{"formula": "low-density amorphous InGaZnO4 (5.53 g/cm³)", "case": "O atom (bonded to 2 In and 1 Ga; 2.53 Å from the defect) at an O vacancy holding one H (charge -1; as H on metal; the missing O was bonded to 1 In and 2 Ga; nearest metals Ga at 1.6 Å, In at 2.1 Å, Ga at 2.5 Å, Zn at 3.4 Å and In at 3.5 Å)", "xc": "r2SCAN meta-GGA", "remark": "not checked against measurements; a learned potential made the glass; metals trap two of the electrons, and in HSE06 such forms are almost never as stable as charge +1; includes a lasting rearrangement of the glass; without the cell's charged background, about 0.2 eV higher per unit of positive charge; with the core hole its sign may differ", "initial-state O 1s core-level binding energy shift relative to the O average in the defect-free film [eV]": -0.41, "initial-state O 1s core-level binding energy shift relative to the same atom in the defect-free structure [eV]": -0.17}
{"formula": "non-crystalline SiO2 with 4.1 surface OH groups per square nanometer", "case": "reaction C2H5O* + H2O → EtOH + OH* at a full inhibitor layer of ethanol (bound by EtOH + OH* → C2H5O* + H2O; 3.4 per nm²), 1.45 nm² periodic slab model", "xc": "optB88-vdW//r2SCAN+rVV10", "remark": "r2SCAN+rVV10 missed its lab check on layers' densities and losses; one patch of a glass that a learned potential made; the slab has a lower form", "final-state energy with products adsorbed, relative to reactants at infinite separation [eV]": -0.49, "E(separated products) − E(separated reactants) [eV]": 0.23, "energy required to desorb the gaseous product [eV]": 0.72}
{"formula": "amorphous In-Ga-Zn oxide (In:Ga:Zn = 1:3:6)", "case": "Ga atom (neighbours O at 1.80, 1.83 and 1.85 Å; H at 1.66 Å; nearest metal Zn at 3.09 Å; 1.66 Å from the defect) at an O vacancy holding two H (charge 0; as two H on metals; the missing O was bonded to 1 In, 1 Ga and 2 Zn; nearest metals Ga at 1.8 Å, Zn at 1.8 Å, Zn at 2.5 Å, In at 2.9 Å and Zn at 3.5 Å)", "xc": "LAK ΔSCF on r2SCAN geometries", "remark": "not checked against measurements; a learned potential made the glass; includes a lasting rearrangement of the glass", "Ga 2p core-level binding energy shift relative to the Ga average in the defect-free film [eV]": 0.01}
{"formula": "amorphous phase of In-Ga-Zn-O with 5:1:6 cation stoichiometry", "case": "In atom (bonded to 6 O; to 5 O without the defect; 3.75 Å from the defect) at an O vacancy (charge 0; the missing O was bonded to 3 In; nearest metals In at 1.3 Å, In at 2.2 Å, In at 3.0 Å, Zn at 3.3 Å and In at 3.3 Å)", "xc": "r2SCAN meta-GGA", "remark": "not checked against measurements; a learned potential made the glass; includes a lasting rearrangement of the glass; with the core hole its sign may differ", "initial-state In 1s core-level binding energy shift relative to the In average in the defect-free film [eV]": 0.00, "initial-state In 1s core-level binding energy shift relative to the same atom in the defect-free structure [eV]": -0.05}
{"formula": "gaseous Be(OH)⁺", "case": "singlet, cation of: hydroxoberyllium", "xc": "ωB97X-D3(BJ)", "Be–O separation [Å]": 1.328}
{"formula": "Mo(Cl) Σ3 (111)/[1-10] symmetric tilt grain boundary, bcc Mo host with Cl at the boundary", "case": "solute coverage of one atom per 0.69 nm²", "xc": "r2SCAN meta-GGA", "remark": "not checked against measurements", "free-surface segregation energy, ΔE_seg^FS, relative to substitutional solute in bulk Mo, for the lowest-energy site on either fracture surface (negative = segregation favored) [eV]": -6.33}
{"formula": "one Rh atom on free-standing monolayer 1T-TiS2 with one S vacancy in the upper face", "xc": "RPBE on r2SCAN+rVV10 geometries", "remark": "not checked against measurements; a trap on the path costs more to leave", "top-to-bottom penetration barrier (Eb) from the as-landed adsorbed state [eV]": 1.02, "penetration barrier from below, relative to the landing site [eV]": 1.54}
{"formula": "one adsorbed Cr atom on an Ir(111) substrate", "xc": "r2SCAN+rVV10", "remark": "this method missed its lab check on barriers", "surface migration energy by the hopping mechanism, easiest direction [eV]": 0.170}
{"formula": "InP", "case": "carbon-on-indium substitution", "xc": "HSE06 hybrid DFT", "remark": "this method missed its lab check on levels", "zero-phonon energy for hole capture at a centre of charge 0 [eV]": 1.03}
{"formula": "amorphous phase of In-Ga-Zn-O with 2:2:1 cation stoichiometry", "case": "In atom (neighbours O at 2.13, 2.13, 2.14 and 2.22 Å; H at 1.75 Å; nearest metal In at 3.31 Å; 1.75 Å from the defect) at interstitial H (charge -1; as H on metal; nearest metals In at 1.8 Å, Ga at 2.7 Å, In at 2.9 Å, Ga at 3.3 Å and Ga at 3.7 Å)", "xc": "HSE06 on r2SCAN geometries", "remark": "such values missed their lab check, which had only other elements; a learned potential made the glass; usually not the lowest form at this charge; includes a lasting rearrangement of the glass", "QCC C_Q for In-115 [MHz]": -316, "EFG asymmetry parameter η": 0.68}
{"formula": "CoCp(CO)2 adsorbed on TiN(111), with a full layer of O in the places of the next N", "case": "adsorbed as the whole molecule, 1.08 per square nanometre", "xc": "r2SCAN+rVV10", "remark": "not checked against measurements; an idealized termination", "adsorption energy, defined as E(adsorbate/surface) − E(surface) − E(free adsorbate) [eV]": -0.63}
{"formula": "a parallel bilayer of HfS2 on GaS with its upper layer shifted 1/6 of the cell's long diagonal from AbbA AbC stacking", "case": "sites lettered from the bottom, anions in capitals, strained to a common lattice, AbbA BcA is at 1/3", "xc": "r2SCAN+rVV10", "remark": "not checked against measurements", "E − E(AbbA BcA) [meV per unit cell]": 42.36, "van der Waals gap (distance between facing atomic planes) [Å]": 3.438, "Δφ (electrostatic potential in vacuum, above minus below) [mV]": -80.8}